Computed values

Q: What does PET-OMAD-S (machine-learned potential) give for LiCu₄PAs₂ in P4/mmm?
A: The formation energy per atom is -0.01 eV atom⁻¹.

Q: What does MACE-MPA-0 (machine-learned potential) give for CuPt-ordered InGaAs2 in R3m?
A: The atomic volume is 26.8 A^3/atom.